Pd2Cu3 (C2/m), V_Cu⁰ (site 2 of 2), 30-atom cell, Cu-rich growth conditions / DFT-PBEsol / formation energy 1.40 eV
La2ZnIn (P4/mmm), In_Zn⁰, relative to the pure elements, supercell of 32 atoms / r2SCAN+D3(BJ) / formation energy -0.53 eV
Ti2PBi (11-20) (P6_3/mmc), 5.4 Å thin film / DFT-PBEsol / density of electronic states g(E) within roughly 0.2 eV on either side of the Fermi level 0.546 states/eV per atom
V5MnSi2 (P-4m2), v_V⁰ (site 2 of 2), 32-atom host supercell / hybrid DFT (HSE06) (remark: doubtful: the average over energy may be far from the value at the Fermi level itself, and can even change the other way) / density of electronic states g(E) within roughly 0.4 eV on either side of the Fermi level 0.442 states/eV per atom
full-Heusler MnCo2Ge, Al_Mn, 12.5% Al doping / PBEsol+DMFT / maximum PM-phase persistent d-shell moment 3.405 Bohr magnetons / largest unscreened (instantaneous) d-shell local moment 3.587 Bohr magnetons
Ag (311) (Fm-3m), 4.9 Å thin film / hybrid DFT (HSE06) / computed band gap E_g 0.00 eV; vs experimental value: bulk Ag (Fm-3m): band gap = 0 eV (a metal, no gap)
CsKTeSe (P3m1) / DFT-PBEsol / computed band gap E_g 0.51 eV
SrCa2Mg9 (R-3m), Eu substituting for Ca, 1 in 8 / DFT-PBEsol / a 6.215 Å / c-axis lattice parameter 29.60 Å / average nearest-neighbor distance at the 16-coordinate dopant site 3.679 Å / ΔV_atom/V_atom 0.147 %